First-principles data

* GeSi<sub>2</sub> [P3m1, No. 156]: B3LYP calculated widest DOS gap near the Fermi level E<sub>F</sub> 1.867 eV, calculated E<sub>gap</sub> (HOMO-LUMO) 1.867 eV
* Al<sub>4</sub>Ni<sub>3</sub> [C2/m, No. 12], (001) facet, 9.0 Å thick: DFT-PBEsol surface energy 1.6 J m-2